{"compound": "SrAlON", "space_group": "Pca21", "system": "at 600 K", "method": "r2SCAN", "lattice thermal conductivity [W/(m K)]": 2.2, "isotopically pure lattice thermal conductivity [W/(m K)]": 2.2, "lattice thermal conductivity in 100 nm grains [W/(m K)]": 2.0, "lattice thermal diffusivity [mm²/s]": 0.84, "isochoric heat capacity [MJ/(m³ K)]": 2.67, "heat capacity weighted anharmonic linewidth percent of frequency": 6.0}
{"compound": "SrAg2O4", "space_group": "I41/a", "system": "at 600 K", "method": "r2SCAN", "lattice thermal conductivity [W/(m K)]": 6.6, "isotopically pure lattice thermal conductivity [W/(m K)]": 6.6, "lattice thermal conductivity in 100 nm grains [W/(m K)]": 4.7, "lattice thermal diffusivity [mm²/s]": 2.3, "isochoric heat capacity [MJ/(m³ K)]": 2.83, "heat capacity weighted anharmonic linewidth percent of frequency": 2.6}
{"compound": "orthorhombic Cs2Zn3S4", "space_group": "Ibam", "system": "evaluated at temperature T = 300 K", "method": "r²SCAN+rVV10", "lattice thermal conductivity (a) [W/(m K)]": 2.1, "lattice thermal conductivity (b) [W/(m K)]": 2.0, "lattice thermal conductivity (c) [W/(m K)]": 1.4}
{"compound": "Ga2CrVO6", "space_group": "R3", "system": "at 600 K", "method": "r²SCAN+U", "lattice thermal conductivity (a) [W/(m K)]": 4.4, "lattice thermal conductivity (b) [W/(m K)]": 4.4, "lattice thermal conductivity (c) [W/(m K)]": 4.9}